First-principles data

ZrMo2SiC4 (space group P3m1) ((10-10) biaxial strain, ε = +0.5%) was studied in GGA-PBEsol, where its volume equals 12.7 Å³ per atom.
Within HSE, Al4NP2As (space group R3m) is found to have a volume of 18.3 Å³ per atom.
Within HSE, FrRb2Ag3Bi2 (space group R-3m) is found to have a volume of 37.7 Å³ per atom.
V2GaC (space group R-3m) was studied in optB86b-vdW, where its volume equals 11.9 Å³ per atom.
LaAgCdSb2 (space group P3m1) (at 1 GPa) was studied in PET-OMat-S+D3(BJ) (machine-learned potential), where its volume equals 27.3 Å³ per atom.
HfZrO4 (hafnium zirconate) (space group Pc) was studied in BEEF-vdW, where its volume equals 11.9 Å³ per atom.
Zn3LaAl8 (space group P3m1) was studied in r2SCAN+SOC, where its volume equals 18.8 Å³ per atom.
WGeSi (space group I4mm) was studied in LDA, where its volume equals 13.9 Å³ per atom.